Formula & Symmetry & System & Method & Remark & Result \\
\hline
orthorhombic Ni$_5$Al$_3$ & Cmmm, no. 65 & under biaxial strain of -1% in the (100) plane & r²SCAN & - & mean density of states in a window of roughly ±0.2 eV centred on E$_F$ 0.440 states/eV per atom; ΔE vs. the undeformed cell 1.377 meV/atom; mean biaxial stress (tension positive) -2.075 GPa \\
monoclinic ZnGe & Cm, no. 8 & - & optB88-vdW & doubtful: it includes the strain energy of another functional's geometry & ΔH$_f$ 0.22 eV/atom \\